DFT results

According to GGA-PBE, a film with its surfaces parallel to the (001) planes of Ta (approximately 13 Å thick, with In on the outermost Ta sites) has a D(E) averaged from about 0.2 eV below to about 0.2 eV above E_F of 0.739 states/eV per atom.

At the GGA-PBE level, Zr2N (001) (space group P4_2/mnm) (6.5-Å-thick slab) shows a D(E) averaged from about 0.2 eV below to about 0.2 eV above E_F of 0.901 states/eV per atom.

At the r²SCAN level, the (110) surface of L10 NiFe (space group P4/mmm) (14.0 Å film) shows a D(E) averaged from about 0.2 eV below to about 0.2 eV above E_F of 0.651 states/eV per atom, a spin polarization near E_F of -70.03 % and a largest atomic spin magnetic moment of 3.157 μB.

According to r²SCAN, TaSnSe4 (space group P2/m) has a D(E) averaged from about 0.2 eV below to about 0.2 eV above E_F of 0.390 states/eV per atom.

At the DFT-LDA level, L12 MnPt3 (111) (20.1-Å-thick slab) shows a D(E) averaged from about 0.2 eV below to about 0.2 eV above E_F of 0.964 states/eV per atom, a spin polarization near E_F of 21.74 % and a largest atomic spin magnetic moment of 3.771 μB.

According to GGA-PBEsol, SrCu2As2 (100) (space group I4/mmm) (6.2-Å-thick slab) has a D(E) averaged from about 0.2 eV below to about 0.2 eV above E_F of 0.392 states/eV per atom.

At the DFT-LDA level, a sheet of CoSe (space group P4/nmm) (3 layers) (remark: doubtful: the average over energy may be far from the value at the Fermi level itself, and can even change the other way) shows a D(E) averaged from about 0.2 eV below to about 0.2 eV above E_F of 1.141 states/eV per atom.

According to GGA-PBEsol, the (11-20) surface of TaSnS2 (space group P63/mmc) (8.2 Å film) has a D(E) averaged from about 0.2 eV below to about 0.2 eV above E_F of 0.372 states/eV per atom.

According to DFT-LDA, HgTe (100) (space group I-4m2) (14.7-Å-thick slab) has a D(E) averaged from about 0.2 eV below to about 0.2 eV above E_F of 0.365 states/eV per atom.

According to WC+SOC, the (0001) surface of hcp Ag (space group P63/mmc) (7.1 Å film) has a D(E) averaged from about 0.2 eV below to about 0.2 eV above E_F of 0.308 states/eV per atom.

According to GGA-PBEsol, the (001) surface of HfP (space group Fm-3m) (13.1 Å film) has a D(E) averaged from about 0.2 eV below to about 0.2 eV above E_F of 0.483 states/eV per atom.

At the DFT-LDA level, Hf3ZrN4 (010) (space group C2/m) (4.8-Å-thick slab) shows a D(E) averaged from about 0.2 eV below to about 0.2 eV above E_F of 0.669 states/eV per atom.

At the LDA (VWN) level, the (110) surface of Ti2Ag (space group I4/mmm) (12.1 Å film) shows a D(E) averaged from about 0.2 eV below to about 0.2 eV above E_F of 1.347 states/eV per atom.

At the rev-vdW-DF2 level, WMo2 (001) (space group Fmmm) (13.4-Å-thick slab) shows a D(E) averaged from about 0.2 eV below to about 0.2 eV above E_F of 0.792 states/eV per atom.

At the DFT-LDA level, HfNiGeSi (100) (space group Pmn2_1) (5.8-Å-thick slab) shows a D(E) averaged from about 0.2 eV below to about 0.2 eV above E_F of 0.591 states/eV per atom.

At the RPBE level, CsCl-type SiRu (110) (6.2-Å-thick slab) shows a D(E) averaged from about 0.2 eV below to about 0.2 eV above E_F of 0.521 states/eV per atom.

According to GGA-PBE, the (001) surface of RuNi3 (space group Pmmn) (8.6 Å film) has a D(E) averaged from about 0.2 eV below to about 0.2 eV above E_F of 2.054 states/eV per atom.

According to GGA-PBEsol, ScTaGe4 (110) (space group F222) (4.4-Å-thick slab) has a D(E) averaged from about 0.2 eV below to about 0.2 eV above E_F of 0.618 states/eV per atom.

According to GGA-PBEsol, a (110) film of TiO2 (about 12 Å thick, with Se for the outermost O) has a D(E) averaged from about 0.2 eV below to about 0.2 eV above E_F of 0.475 states/eV per atom and a largest atomic spin magnetic moment of 0.131 μB.

According to GGA-PBEsol, SrFe2As2 (101) (space group I4/mmm) (7.4-Å-thick slab) (remark: doubtful) has a D(E) averaged from about 0.2 eV below to about 0.2 eV above E_F of 0.855 states/eV per atom.

According to GGA-PBEsol, Co2GaAl2 (space group P3m1) has a D(E) averaged from about 0.2 eV below to about 0.2 eV above E_F of 0.800 states/eV per atom.

According to GGA-PBE, BaSrRh4Ge4 (space group C2/m) has a D(E) averaged from about 0.2 eV below to about 0.2 eV above E_F of 0.284 states/eV per atom.

According to GGA-PBEsol, a film with its surfaces parallel to the (100) planes of CaBGeP (around 8 Å in thickness, indices relative to the ordered structure's axes, outermost Ge exchanged for Pb) (remark: doubtful) has a D(E) averaged from about 0.2 eV below to about 0.2 eV above E_F of 0.504 states/eV per atom.

At the GGA-PBE level, the (100) surface of PdNiGeSi (space group Pmn21) (5.0 Å film) shows a D(E) averaged from about 0.2 eV below to about 0.2 eV above E_F of 0.387 states/eV per atom.